Computed values

compound & space group & method & volume [Å³ per atom] \\
\hline
AuSb$_2$As & No. 166 & r2SCAN & 23.6 \\